Calculated properties

SevenNet-l3i5 (machine-learned potential) run on Na2TaNbO6 [R-3] finished: elastic constant C44 = 31.50 GPa
SevenNet-l3i5 (machine-learned potential) run on Ga3As2Sb [P3m1] finished: elastic constant C44 = 23.13 GPa, Poisson's ratio (Hill average) = 0.291, Vickers hardness (empirical estimate) = 3.848 GPa, longitudinal speed of sound in a polycrystal = 4.077 km/s, transverse speed of sound in a polycrystal = 2.215 km/s, elastic Debye temperature = 249.6 K